DFT results

crystal	symmetry	system	theory	result
trigonal V2PdAuS4	P-3m1	tantalum substitutional on vanadium (Ta_V), 1 in 8	r²SCAN	density of states within about 0.4 eV of the Fermi energy 0.403 states/eV per atom
cubic ordered Sr3Al0.5In0.5O	Fm-3m	-	vdW-DF-cx	density of states within about 0.4 eV of the Fermi energy 0.684 states/eV per atom; G_VRH 25.30 GPa; polycrystalline Young's modulus (Hill) 63.41 GPa; highest Γ-point phonon frequency of the simulation cell 307.2 cm-1; Sr3InO–Sr3AlO mixing energy (Pm-3m endmembers as reference) 0.164 meV atom⁻¹; Poisson's ratio from the Hill-averaged bulk and shear moduli 0.253
orthorhombic V3Rh5	Amm2	-	r²SCAN	density of states within about 0.4 eV of the Fermi energy 0.965 states/eV per atom; G_VRH 113.3 GPa; polycrystalline Young's modulus (Hill) 297.0 GPa; Poisson's ratio from the Hill-averaged bulk and shear moduli 0.310; speed of sound (longitudinal, polycrystalline) 6.319 km/s; transverse wave speed c_T in a polycrystalline solid 3.313 km/s
monoclinic Ba3Zn4Ge2	C2/m	neutral interstitial boron atom (B_i), 27-atom cell	GGA-PBEsol	density of states within about 0.4 eV of the Fermi energy 0.562 states/eV per atom